Computed values

Task: estimate the r2SCAN meta-GGA result for Ge substituting for Cu in Pt2CuAl (space group P4/mmm) (1 in 8).
Answer: density of electronic states g(E) within roughly 0.4 eV on either side of the Fermi level 0.223 states/eV per atom

Q: What does LAK give for chromium monoboride (space group Cmcm, No. 63)?
A: The density of electronic states g(E) within roughly 0.4 eV on either side of the Fermi level is 0.601 states/eV per atom.

Q: What does AM05 give for the point defect Co_Pt in PtNi3GeSi3 (space group R3, No. 146) (substituted fraction x = 1/4)?
A: The density of electronic states g(E) within roughly 0.4 eV on either side of the Fermi level is 0.392 states/eV per atom.

Task: estimate the r2SCAN meta-GGA result for the point defect V_Te^0 (site 2 of 2) in La8PtAs3Te4 (space group R-3m, No. 166) (32-site supercell).
Answer: density of electronic states g(E) within roughly 0.4 eV on either side of the Fermi level 0.694 states/eV per atom

Q: What does r2SCAN+D4 give for Ga12Al6O2N13As3 (space group Cm, No. 8) (near pair)?
A: The density of electronic states g(E) within roughly 0.4 eV on either side of the Fermi level is 0.078 states/eV per atom.

Task: estimate the rev-vdW-DF2 result for the point defect V_Al^0 (site 6 of 6) in Al3N2As (space group P3m1, No. 156) (36-site supercell).
Answer: density of electronic states g(E) within roughly 0.4 eV on either side of the Fermi level 0.112 states/eV per atom

Q: What does OFR2 give for Hf3ZrSe3Te5 (space group P3m1, No. 156)?
A: The density of electronic states g(E) within roughly 0.4 eV on either side of the Fermi level is 0.191 states/eV per atom.

Q: What does r2SCAN meta-GGA give for Ba2Ag4Zn3Ga (space group C222, No. 21)?
A: The density of electronic states g(E) within roughly 0.4 eV on either side of the Fermi level is 0.489 states/eV per atom.